Simulation summary

Compound	Space group	Case	Theory	Remark	Result
InAl3As4	P-43m	bismuth replacing indium, an ordered alloy, in the growth that favours it most, with chemical potentials relative to the elements of -0.05 eV for Bi and -0.78 eV for In	r2SCAN with HSE06 band edges	not checked against measurements	formation energy with Fermi level at valence band top (charge +2) -0.05 eV; formation energy with Fermi level at valence band top (charge +1) 0.43 eV; formation energy with Fermi level at valence band top (charge 0) 1.44 eV; formation energy with Fermi level at valence band top (charge -1) 3.75 eV; formation energy with Fermi level at valence band top (charge -2) 6.17 eV; formation energy with Fermi level in mid gap 1.44 eV
ferroelectric orthorhombic hafnium oxide	-	tantalum replacing hafnium, charge -1, spin 1, about C1 symmetry, nucleus: Ta with 7 O at 2.12 to 2.31 Å, part of the defect and with the most spin	DD-PBE0 on HSE06 geometries	transition-metal guests' couplings missed their lab check; the electron may be partly the host's own; the orbital term is left out, and may be large; the isotropic part lacks core polarization	axial ¹⁸¹Ta hyperfine coupling b (A∥ = a + 2b) 16.1 MHz
HfZrO4 (HZO)	Pc	gallium–hydrogen defect pair (Ga_{Hf}–H_{i}), polar orthorhombic phase, Hf and Zr in alternate (001) planes, charge -1, spin 1/2, about C1 symmetry, nucleus: H with 1 O at 1.02 Å, 1 Ga at 1.90 Å and 1 Hf at 2.56 Å, part of the defect, 1.9 Å from the atom with the most spin	PBEsol on HSE06 geometries	this charge is never the stable one	isotropic ¹H hyperfine coupling a 55.0 MHz; axial ¹H hyperfine coupling b (A∥ = a + 2b) 25.3 MHz; net spin on the atom (in its Voronoi cell) 0.205 electrons
gas-phase ligand-exchange reaction RuOF4 + AlH(CH3)2 → RuH(O)F3 + Al(CH3)2F	-	-	r2SCAN-D4//ωB97X-D3(BJ)	not checked against measurements; a species has a lower, rearranged form	reaction enthalpy at 298 K -209.8 kJ/mol
cyclic CH2CH2CHCHCH adsorbed on the Rh(100) surface	-	-	optB88-vdW//rev-vdW-DF2	the same calculation in rev-vdW-DF2 missed its lab check	formation energy (against CH4(g) and H2(g)) 3.41 eV
reaction IrCp(CO)2* + O* → Ir(CO)2* + cyclo[CH(O)CHCHCHCH]* on Ir(211) precovered with 7.7 O per nm²	-	1.82 nm² cell	r2SCAN+rVV10//rev-vdW-DF2	the same calculation in rev-vdW-DF2 missed its lab check on clean surfaces' barriers; an adsorbed state may be short-lived; a lower path, on which other bonds change too, may exist; only an estimate, as no saddle converged	activation barrier from the separately adsorbed reactants 2.50 eV
InGaZnO4 (IGZO)	P2/m	vacancy–hydrogen defect pair (V_{In}–H_{i}), with its cations ordered, on the In site with 6 O neighbours at a mean 2.19 Å, net spin 1 μB at charge +1 and 0 μB at charge 0	HISS	one charge is never the lowest (negative U); such values missed their lab check	relaxation energy (charge +1, from the geometry of charge 0) 1.62 eV; Huang Rhys factor (charge +1, from the geometry of charge 0) 49; effective phonon energy (charge +1, along the +1/0 configuration coordinate) 30 meV; relaxation energy (charge 0, from the geometry of charge +1) 1.69 eV; Huang Rhys factor (charge 0, from the geometry of charge +1) 50; effective phonon energy (charge 0, along the +1/0 configuration coordinate) 31 meV
Nb2N (diniobium nitride)	P-31m	Mg in solid solution, rich limits set by the pure elements or spontaneous vacancies, ignoring other compounds	DFT-r2SCAN	this method missed its lab check	equilibrium activation energy of diffusion by Nb vacancies, from its most stable site (Nb-rich) 6.13 eV; equilibrium activation energy of diffusion by Nb vacancies, from its most stable site (N-rich) 4.55 eV